Formula  Space group  System  Method  Remark  Result
ordered Ga0.6Al0.4P0.8As0.2  R3m, no. 160  -  SevenNet-l3i5 (machine-learned potential)  -  C44 33.47 GPa
CoPt3Ge2Si2  Pm, no. 6  neutral platinum-on-cobalt antisite (PtCo), 32-atom cell, from the pure elements  r2SCAN  doubtful: it includes the strain energy of another functional's geometry  E_f -0.33 eV
CuZnSe2  R3m  -  PBEsol  -  enthalpy of formation -0.36 eV/atom
ScSe  I4/mmm, no. 139  iodine-for-selenium substitution (ISe), under -1.6% of biaxial strain in the (001) plane, 1 in 16  PET-OMat-S (machine-learned potential)  -  substitution energy E_sub 2.57 eV
ZrSe2  P21/c  Ta substituting for Zr, 12.5% Ta  r2SCAN  -  net spin magnetic moment per cell 1 μ_B; largest atomic spin magnetic moment 0.604 μ_B
ordered Mg0.5Cd0.5Cr2Se4  F-43m, no. 216  -  PBEsol  -  longitudinal sound velocity v_l (polycrystalline) 4.472 km s⁻¹; polycrystalline transverse sound velocity 2.156 km s⁻¹; elastic Debye temperature θ_D 259.4 K; hole conductivity effective mass (directional harmonic mean) 1.564 mₑ
GaAlO3  R-3, no. 148  -  PBE  -  mean atomic volume 9.4 Å3/atom
ordered PtGe0.5Si0.5  -  slab model of the (100) surface, about 7 Å thick (on the ordered crystal's own axes), with Ti for the outermost Ge  LDA  -  electronic density of states near the Fermi level (within about 0.2 eV) 0.432 states/eV per atom
BeGeAs2  R3m  -  PBEsol  -  electronic density of states near the Fermi level (within about 0.4 eV) 0.081 states/eV per atom
Pd2Co3  C2/m, no. 12  -  PBEsol  doubtful  total magnetic moment per atom 1.18 Bohr magnetons per atom
AlBN2  Cm  (010) surface, 6.8 Å film  optB88-vdW  -  ionisation energy 4.89 eV
Li2VO2  C2/m, no. 12  neutral lithium-on-vanadium antisite (Li_V), 30-atom cell  PBEsol  doubtful: the moment doesn't fit the electron count, so bands are partly filled on this k-mesh  net spin magnetic moment per cell 2.516 μ_B; largest atomic spin magnetic moment 2.213 μ_B
GeCrTe3  R-3, no. 148  nanosheet, 2 layers  PBE+D3(BJ)  doubtful: the gap is so narrow that the bands may be inverted  hole conductivity effective mass (directional harmonic mean) 0.208 mₑ
cubic BaZrO3  Pm-3m  N substituting for O, 16.7% N  vdW-DF2  -  net spin magnetic moment per cell 1 μ_B; largest atomic spin magnetic moment 0.707 μ_B
MoRu3Cu2  P-6m2, no. 187  -  rSCAN  -  electronic density of states near the Fermi level (within about 0.4 eV) 1.048 states/eV per atom
FeMoAs2  Pmn21, no. 31  -  PET-OMat-S (machine-learned potential)  without LO-TO splitting  highest optical phonon frequency at Γ 294 cm^-1